First-principles data

When ZnRh5Sc2B2 [P4/mbm] is calculated with r2SCAN, the abs(C_Q) for Zn is 5.66 MHz, the highest NQR transition frequency for Zn is 1.70 MHz, the EFG tensor eigenvalue V_zz for B is 0.31 ×10²¹ V/m², the η_Q(B) is 0.25, the abs(C_Q) for B is 0.300 MHz and the highest NQR transition frequency for B is 0.152 MHz.